{"compound": "trigonal SrAlSiH", "space_group": "P3m1", "method": "r2SCAN+rVV10", "density [g/cm³]": 3.15, "energy above competing phases [meV/atom]": -57, "cohesive energy [eV/atom]": 3.75}
{"compound": "zinc-blende ZnS", "space_group": "F4̄3m", "method": "an optimally tuned hybrid with spin-orbit coupling", "theoretical band gap [eV]": 4.0, "experiment": "band gap 3.6 eV (sphalerite, at Γ)"}